Computed values

At the PBEsol level, ordered Ga0.25Al0.25In0.5As (space group P2/m) (remark: doubtful: the cell and its end members may not have kept one structure) shows an energy of mixing from GaAl3As4 and GaIn3As4 in the P2/m structure of 27.13 meV/atom.